Calculated properties

Q: What does HSE06 give for Ga_i in GaP (gallium phosphide) (total magnetization (μB): 0 for q = +3, 1 for q = +2)?
A: The (+2/+3) level relative to the valence band maximum is 0.27 eV and the (+2/+3) level's depth below the conduction band minimum is 1.99 eV.

Task: estimate the r2SCAN result for a Hf atom (bonded to 6 O at 2.04 to 2.47 Å and 1 H at 2.05 Å; bonded to the added H; 2.9 Å into the monoclinic HfO2(001) from the electrode's outer plane) at interstitial H (1.8 Å into the monoclinic HfO2(001) from the electrode's outer plane) in a stack of Ti3AlC(001)/m-HfO2(001)/Ti3AlC(001) MIM structure (remark: one small model of the interface; the stack's own moments are left out).
Answer: Bader charge on Hf in the ground state 2.56 e and electron accumulation on the atom upon its core ionization, counted over bands within approx. 1 eV of the Fermi level 0.67

Q: What does LAK on r²SCAN geometries give for an In atom (bonded to 6 O; 3.85 Å from the defect) at an O vacancy holding two H (charge 0; as two H on metals; the missing O was bonded to 3 In; nearest metals In at 2.0 Å, In at 2.3 Å, In at 2.5 Å, Zn at 2.9 Å and In at 3.4 Å) in amorphous In-Zn-O with In:Zn = 5:1 (remark: such values missed their lab check, which had only other elements; a learned potential made the glass; the sign means little, as η is near 1)?
A: The ¹¹⁵In quadrupolar coupling constant C_Q is 185 MHz.

Task: estimate the HSE06 result for interstitial Hf in Si2N2O in Cmc21 (in the lowest form on its migration path) (remark: not checked against measurements).
Answer: defect relaxation volume in charge state +2 at EF = E_VBM 1.9 Å3 and relaxation volume for q = +2, EF at the CBM 20.5 Å3